* CuTi<sub>2</sub>O<sub>5</sub> (space group C2/c): spin-polarised G₀W₀@HSE06 margin from the conduction edge up to the lowest empty d level by G0W0 from HSE06 0.00 eV
* VP2O7 (space group P21): spin-polarised G₀W₀@HSE06 margin from the conduction edge up to the lowest empty d level by G0W0 from HSE06 0.00 eV
* AgVAs<sub>2</sub>S<sub>6</sub> (space group P1): spin-polarised G₀W₀@HSE06 margin from the conduction edge up to the lowest empty d level by G0W0 from HSE06 0.00 eV
* hexagonal FeInO3 (space group P63/mmc): spin-polarised G₀W₀@HSE06 margin from the conduction edge up to the lowest empty d level by G0W0 from HSE06 0.00 eV
* Ba<sub>3</sub>Cr<sub>2</sub>O<sub>8</sub> (space group C2): spin-polarised G₀W₀@HSE06 margin from the conduction edge up to the lowest empty d level by G0W0 from HSE06 0.00 eV
* Bi<sub>4</sub>MnFe<sub>3</sub>O<sub>12</sub> (space group P1): spin-polarised G₀W₀@HSE06 margin from the conduction edge up to the lowest empty d level by G0W0 from HSE06 0.00 eV
* LaCuO<sub>3</sub> (space group Pm-3m): spin-polarised G₀W₀@HSE06 margin from the conduction edge up to the lowest empty d level by G0W0 from HSE06 0.00 eV
* Al2VO5 (space group Cmcm): spin-polarised G₀W₀@HSE06 margin from the conduction edge up to the lowest empty d level by G0W0 from HSE06 0.00 eV
* LiMnVO<sub>4</sub> (space group Cmcm): spin-polarised G₀W₀@HSE06 margin from the conduction edge up to the lowest empty d level by G0W0 from HSE06 0.00 eV
* TiV<sub>2</sub>O<sub>4</sub> (space group Fd-3m): spin-polarised G₀W₀@HSE06 margin from the conduction edge up to the lowest empty d level by G0W0 from HSE06 0.00 eV
* PtVO<sub>4</sub> (space group Cmmm), start: HSE06: spin-polarised G₀W₀@HSE06 margin from the conduction edge up to the lowest empty d level by G0W0 from HSE06 0.00 eV
* Mg<sub>2</sub>VO<sub>3</sub> (space group P-3m1), start: HSE06: spin-polarised G₀W₀@HSE06 margin from the conduction edge up to the lowest empty d level by G0W0 from HSE06 1.25 eV
* SrVO3 (space group P4/mbm): spin-polarised G₀W₀@HSE06 margin from the conduction edge up to the lowest empty d level by G0W0 from HSE06 0.00 eV
* AgVP<sub>2</sub>S<sub>6</sub> (space group P1): spin-polarised G₀W₀@HSE06 margin from the conduction edge up to the lowest empty d level by G0W0 from HSE06 0.00 eV
* Sr<sub>3</sub>Fe<sub>2</sub>O<sub>5</sub> (space group Immm): spin-polarised G₀W₀@HSE06 margin from the conduction edge up to the lowest empty d level by G0W0 from HSE06 1.63 eV
* K<sub>3</sub>V<sub>3</sub>O<sub>8</sub> (space group P-3m1): spin-polarised G₀W₀@HSE06 margin from the conduction edge up to the lowest empty d level by G0W0 from HSE06 0.00 eV